First-principles data

An O atom (bonded to 1 In, 1 Ga and 1 Zn; 3.99 Å from the defect) at an O vacancy with one H 4.1 Å away (charge -1; as H on metal; the missing O was bonded to 2 Ga and 1 Zn; the metals nearest to the vacant site are In at 2.0 Å, In at 2.1 Å, In at 2.4 Å, Ga at 2.8 Å and Ga at 3.5 Å) in non-crystalline InGaZnO4 was studied in LAK on r2SCAN geometries (remark: such values missed their lab check; a learned potential made the glass; it may ionize in a larger cell; metals trap two of the electrons, and in HSE06 such forms are almost never as stable as charge +1), where its ¹⁷O quadrupolar coupling constant C_Q equals 4.49 MHz.
An O atom (bonded to 2 Ga and 1 Zn; 3.93 Å from the defect) at interstitial H (charge -1; as H on metal; nearest metals Zn at 1.6 Å, Ga at 1.8 Å, Ga at 2.9 Å, Zn at 3.1 Å and Zn at 3.2 Å) in amorphous Ga-Zn-O with Ga:Zn = 2:1 was studied in HSE06 on r2SCAN geometries (remark: such values missed their lab check; a learned potential made the glass; usually not the lowest form at this charge), where its ¹⁷O quadrupolar coupling constant C_Q equals 5.74 MHz.
An O atom (bonded to 3 In; 3.20 Å from the defect) at interstitial H (charge -1; as H on metal; nearest metals In at 1.8 Å, In at 2.0 Å, In at 3.0 Å, In at 3.4 Å and Ga at 3.5 Å) in amorphous In-Ga-O with In:Ga = 2:1 was studied in HSE06 on r2SCAN geometries (remark: such values missed their lab check; a learned potential made the glass; usually not the lowest form at this charge; includes a lasting rearrangement of the glass), where its ¹⁷O quadrupolar coupling constant C_Q equals 5.45 MHz.
Within r²SCAN, an O atom (bonded to 3 In; 2.84 Å from the defect) at an O vacancy holding two H (charge 0; as two H on metals; the missing O was bonded to 4 In; nearest metals In at 2.0 Å, In at 2.2 Å, In at 2.3 Å, In at 2.4 Å and In at 3.3 Å) in non-crystalline In2O3 (remark: such values missed their lab check; a learned potential made the glass) is found to have a ¹⁷O quadrupolar coupling constant C_Q of 4.95 MHz and an asymmetry ηQ of the quadrupole coupling tensor of 0.60.
Within LAK on r2SCAN geometries, an O atom (bonded to 1 Ga and 2 Zn; 3.03 Å from the defect) at an O vacancy (charge +2; the missing O was bonded to 2 Ga and 1 Zn; nearest metals Ga at 2.0 Å, Ga at 2.1 Å, Zn at 2.5 Å, Ga at 3.3 Å and Ga at 3.4 Å) in amorphous Ga-Zn oxide (Ga:Zn = 1:1) (remark: such values missed their lab check; a learned potential made the glass; the sign means little, as η is near 1) is found to have a ¹⁷O quadrupolar coupling constant C_Q of 3.92 MHz.
Within r2SCAN with semicore states, an O atom (bonded to 1 In, 1 Ga and 1 Zn at 1.78 to 2.10 Å) in amorphous In-Ga-Zn oxide (In:Ga:Zn = 3:1:1) (defect-free, quenched sample 6) (remark: such values missed their lab check; a learned potential made the glass) is found to have a ¹⁷O quadrupolar coupling constant C_Q of 4.92 MHz.
An O atom (bonded to 5 Zn at 1.95 to 2.21 Å) in amorphous Ga-Zn oxide (Ga:Zn = 1:5) (defect-free, quenched sample 3) was studied in LAK on r2SCAN geometries (remark: such values missed their lab check; a learned potential made the glass), where its ¹⁷O quadrupolar coupling constant C_Q equals 3.18 MHz.
Within LAK on r2SCAN geometries, an O atom (bonded to 3 Ga; 3.74 Å from the defect) at an O vacancy with one H 2.8 Å away (charge -1; as H on metal; the missing O was bonded to 3 Ga; the metals nearest to the vacant site are Ga at 1.5 Å, Ga at 1.7 Å, Ga at 2.2 Å, Ga at 3.2 Å and Ga at 3.3 Å) in amorphous In-Ga oxide (In:Ga = 1:5) (remark: such values missed their lab check; a learned potential made the glass; metals trap two of the electrons, and in HSE06 such forms are almost never as stable as charge +1; the sign means little, as η is near 1) is found to have a ¹⁷O quadrupolar coupling constant C_Q of -1.73 MHz.
An O atom (bonded to 2 In and 1 Ga; 3.60 Å from the defect) at an O vacancy holding one H (charge +1; as H on metal; the missing O was bonded to 1 In and 2 Ga; nearest metals Ga at 1.7 Å, Ga at 2.1 Å, In at 2.5 Å, Ga at 3.0 Å and Zn at 3.6 Å) in amorphous InGaZnO_x (In/Ga/Zn molar ratio 3/2/1) was studied in LAK on r2SCAN geometries (remark: such values missed their lab check; a learned potential made the glass), where its ¹⁷O quadrupolar coupling constant C_Q equals 4.20 MHz.
An O atom (bonded to 4 In; 2.87 Å from the defect) at an O vacancy (charge +2; the missing O was bonded to 3 In; nearest metals In at 2.3 Å, In at 2.7 Å, In at 2.8 Å, Zn at 2.9 Å and Zn at 3.0 Å) in amorphous In-Zn-O with In:Zn = 2:1 was studied in HSE06 on r2SCAN geometries (remark: such values missed their lab check; a learned potential made the glass; includes a lasting rearrangement of the glass), where its ¹⁷O quadrupolar coupling constant C_Q equals -4.07 MHz.
An O atom (bonded to 3 Ga; 2.85 Å from the defect) at an O vacancy holding one H (charge +1; as H on metal; the missing O was bonded to 1 In and 3 Ga; nearest metals Ga at 1.9 Å, Ga at 2.1 Å, Ga at 2.5 Å, In at 2.5 Å and Ga at 3.2 Å) in amorphous InGaZnO_x (In/Ga/Zn molar ratio 1/4/1) was studied in r²SCAN (remark: such values missed their lab check; a learned potential made the glass), where its ¹⁷O quadrupolar coupling constant C_Q equals 4.67 MHz and its asymmetry ηQ of the quadrupole coupling tensor equals 0.35.
Within r²SCAN, an O atom (bonded to 2 In and 1 Ga; 2.89 Å from the defect) at interstitial H (charge -1; as H on metal; nearest metals Ga at 1.7 Å, In at 1.9 Å, Ga at 3.1 Å, Ga at 3.2 Å and In at 3.2 Å) in amorphous In-Ga-O with In:Ga = 1:2 (remark: such values missed their lab check; a learned potential made the glass; usually not the lowest form at this charge; includes a lasting rearrangement of the glass) is found to have a ¹⁷O quadrupolar coupling constant C_Q of 3.81 MHz and an asymmetry ηQ of the quadrupole coupling tensor of 0.43.
An O atom (bonded to 1 In and 3 Zn at 1.94 to 2.12 Å) in amorphous In-Zn-O with In:Zn = 1:5 (no defects, quench #6) was studied in r2SCAN with semicore states (remark: such values missed their lab check; a learned potential made the glass), where its ¹⁷O quadrupolar coupling constant C_Q equals 2.14 MHz.
Within LAK on r2SCAN geometries, an O atom (bonded to 2 In and 1 Ga; 1.91 Å from the defect) at interstitial H (charge -1; as a hydroxyl; nearest metals Ga at 2.5 Å, In at 2.6 Å, In at 2.7 Å, In at 3.0 Å and In at 3.2 Å) in amorphous InGaZnO_x (In/Ga/Zn molar ratio 2/3/1) (remark: such values missed their lab check; a learned potential made the glass; it may ionize in a larger cell; metals trap two of the electrons, and in HSE06 such forms are almost never as stable as charge +1) is found to have a ¹⁷O quadrupolar coupling constant C_Q of 3.34 MHz.
Within r²SCAN, an O atom (bonded to 2 In and 2 Zn; 3.29 Å from the defect) at an O vacancy (charge 0; the missing O was bonded to 2 In and 2 Zn; nearest metals In at 1.6 Å, Zn at 1.8 Å, In at 2.3 Å, Zn at 2.5 Å and Zn at 3.4 Å) in amorphous In-Ga-Zn oxide (In:Ga:Zn = 2:1:3) (remark: such values missed their lab check; a learned potential made the glass) is found to have a ¹⁷O quadrupolar coupling constant C_Q of 2.75 MHz and an asymmetry ηQ of the quadrupole coupling tensor of 0.58.
Within HSE06 on r2SCAN geometries, an O atom (bonded to 2 In, 1 Ga and 1 Zn; 3.49 Å from the defect) at an O vacancy (charge 0; the missing O was bonded to 4 In; nearest metals In at 2.0 Å, In at 2.1 Å, In at 2.2 Å, In at 2.6 Å and Ga at 3.5 Å) in amorphous In-Ga-Zn oxide (In:Ga:Zn = 3:1:2) (remark: such values missed their lab check; a learned potential made the glass; includes a lasting rearrangement of the glass) is found to have a ¹⁷O quadrupolar coupling constant C_Q of 2.53 MHz.
An O atom (bonded to 3 Ga; 2.68 Å from the defect) (the higher in coupling of 2 such) at an O vacancy with one H 2.5 Å away (charge -1; as H on metal; the missing O was bonded to 3 Ga; the metals nearest to the vacant site are Ga at 1.1 Å, Ga at 1.6 Å, Ga at 2.5 Å, Ga at 3.1 Å and Ga at 3.4 Å) in non-crystalline Ga2O3 was studied in LAK on r2SCAN geometries (remark: such values missed their lab check; a learned potential made the glass; metals trap two of the electrons), where its ¹⁷O quadrupolar coupling constant C_Q equals 5.15 MHz.
An O atom (bonded to 1 In and 2 Ga; 3.27 Å from the defect) at interstitial H (charge -1; as a hydroxyl; nearest metals Ga at 2.4 Å, In at 2.5 Å, Ga at 2.7 Å, Zn at 2.7 Å and In at 2.7 Å) in amorphous InGaZnO_x (In/Ga/Zn molar ratio 2/1/1) was studied in HSE06 on r2SCAN geometries (remark: such values missed their lab check; a learned potential made the glass; metals trap two of the electrons, and in HSE06 such forms are almost never as stable as charge +1; includes a lasting rearrangement of the glass), where its ¹⁷O quadrupolar coupling constant C_Q equals 4.38 MHz.
An O atom (bonded to 4 In; 2.98 Å from the defect) at an O vacancy holding two H (charge +2; as one H on metal and a hydroxyl; the missing O was bonded to 3 In; nearest metals In at 2.0 Å, In at 2.3 Å, In at 2.7 Å, Zn at 2.8 Å and In at 3.5 Å) in amorphous In-Zn oxide (In:Zn = 5:1) was studied in LAK on r2SCAN geometries (remark: such values missed their lab check; a learned potential made the glass), where its ¹⁷O quadrupolar coupling constant C_Q equals 1.86 MHz.
An O atom (bonded to 3 In and 1 Ga at 1.92 to 2.49 Å) in amorphous In-Ga oxide (In:Ga = 1:1) (defect-free, quenched sample 6) was studied in r2SCAN with semicore states (remark: such values missed their lab check; a learned potential made the glass; the sign means little, as η is near 1), where its ¹⁷O quadrupolar coupling constant C_Q equals 2.59 MHz.
Within LAK on r2SCAN geometries, an O atom (bonded to 1 In, 1 Ga and 1 Zn; 3.69 Å from the defect) at interstitial H (charge +1; as a hydroxyl; nearest metals Zn at 2.4 Å, Zn at 2.6 Å, Zn at 2.8 Å, Ga at 2.9 Å and In at 3.0 Å) in amorphous InGaZnO_x (In/Ga/Zn molar ratio 1/1/2) (remark: such values missed their lab check; a learned potential made the glass; includes a lasting rearrangement of the glass) is found to have a ¹⁷O quadrupolar coupling constant C_Q of 4.91 MHz.
An O atom (bonded to 1 Ga and 2 Zn; 3.04 Å from the defect) at interstitial H (charge -1; as a hydroxyl; nearest metals Ga at 2.5 Å, Zn at 2.5 Å, In at 3.0 Å, In at 3.0 Å and Ga at 3.0 Å) in amorphous InGaZnO_x (In/Ga/Zn molar ratio 1/3/6) was studied in r²SCAN (remark: such values missed their lab check; a learned potential made the glass; it may ionize in a larger cell; metals trap two of the electrons, and in HSE06 such forms are almost never as stable as charge +1), where its ¹⁷O quadrupolar coupling constant C_Q equals 3.86 MHz and its asymmetry ηQ of the quadrupole coupling tensor equals 0.86.
Within HSE06 on r2SCAN geometries, an O atom (bonded to 3 In and 1 Zn; 2.56 Å from the defect) at an O vacancy with one H 2.5 Å away (charge -1; as H on metal; the missing O was bonded to 2 In, 1 Ga and 1 Zn; the metals nearest to the vacant site are In at 1.8 Å, In at 1.9 Å, In at 2.7 Å, In at 3.3 Å and Ga at 3.6 Å) in amorphous InGaZnO_x (In/Ga/Zn molar ratio 5/1/3) (remark: such values missed their lab check; a learned potential made the glass; it may ionize in a larger cell; metals trap two of the electrons, and in HSE06 such forms are almost never as stable as charge +1) is found to have a ¹⁷O quadrupolar coupling constant C_Q of 1.55 MHz.
An O atom (bonded to 3 In and 1 Zn; 3.87 Å from the defect) at interstitial H (charge +1; as a hydroxyl; nearest metals Zn at 2.4 Å, In at 2.5 Å, In at 2.6 Å, In at 2.7 Å and In at 3.0 Å) in amorphous InGaZnO_x (In/Ga/Zn molar ratio 5/1/6) was studied in HSE06 on r2SCAN geometries (remark: such values missed their lab check; a learned potential made the glass; the structure isn't a minimum in HSE06), where its ¹⁷O quadrupolar coupling constant C_Q equals 3.31 MHz.
An O atom (bonded to 2 In and 2 Zn; 3.31 Å from the defect) at an O vacancy (charge +2; the missing O was bonded to 1 In and 3 Zn; nearest metals Zn at 1.6 Å, Zn at 2.2 Å, Zn at 2.2 Å, In at 3.2 Å and In at 3.3 Å) in amorphous In-Zn-O with In:Zn = 1:2 was studied in LAK on r2SCAN geometries (remark: such values missed their lab check; a learned potential made the glass; includes a lasting rearrangement of the glass), where its ¹⁷O quadrupolar coupling constant C_Q equals 2.17 MHz.
Within LAK on r2SCAN geometries, an O atom (bonded to 3 Ga at 1.81 to 1.98 Å) in amorphous Ga-Zn-O with Ga:Zn = 5:1 (no defects, quench #5) (remark: such values missed their lab check; a learned potential made the glass) is found to have a ¹⁷O quadrupolar coupling constant C_Q of 5.49 MHz.
Within r²SCAN, an O atom (bonded to 3 Ga; 2.86 Å from the defect) at interstitial H (charge +1; as a hydroxyl; nearest metals Ga at 2.4 Å, In at 2.5 Å, In at 2.5 Å, Zn at 2.7 Å and Ga at 2.9 Å) in amorphous In-Ga-Zn oxide (In:Ga:Zn = 1:3:2) (remark: such values missed their lab check; a learned potential made the glass) is found to have a ¹⁷O quadrupolar coupling constant C_Q of 5.85 MHz and an asymmetry ηQ of the quadrupole coupling tensor of 0.23.
An O atom (bonded to 4 In; 2.57 Å from the defect) at an O vacancy (charge +2; the missing O was bonded to 3 In and 1 Ga; nearest metals In at 1.9 Å, In at 2.2 Å, Ga at 2.4 Å, In at 2.6 Å and In at 3.3 Å) in amorphous In-Ga-O with In:Ga = 3:1 was studied in r²SCAN (remark: such values missed their lab check; a learned potential made the glass), where its ¹⁷O quadrupolar coupling constant C_Q equals 2.87 MHz and its asymmetry ηQ of the quadrupole coupling tensor equals 0.41.
An O atom (bonded to 1 Ga and 3 Zn; 2.89 Å from the defect) at interstitial H (charge +1; as a hydroxyl; nearest metals Zn at 2.3 Å, Zn at 2.4 Å, Ga at 2.5 Å, Zn at 2.5 Å and Zn at 2.5 Å) in amorphous Ga-Zn-O with Ga:Zn = 1:2 was studied in LAK on r2SCAN geometries (remark: such values missed their lab check; a learned potential made the glass), where its ¹⁷O quadrupolar coupling constant C_Q equals -2.19 MHz.